First-principles data

formula, case, functional, remark, quadrupole coupling C_Q of ⁷¹Ga [MHz], field-gradient asymmetry η
Ga2O3 (amorphous), "Ga atom (neighbours O at 1.87, 1.91, 1.91 and 2.00 Å; H at 1.74 Å; nearest metal Ga at 2.86 Å; 1.74 Å from the defect) at an O vacancy holding one H (charge +1; as H on metal; the missing O was bonded to 3 Ga; nearest metals Ga at 1.8 Å, Ga at 1.9 Å, Ga at 2.4 Å, Ga at 3.3 Å and Ga at 3.6 Å)", HSE06 on r²SCAN geometries, "such values missed their lab check; a learned potential made the glass; the sign means little, as η is near 1", 17.4, 0.90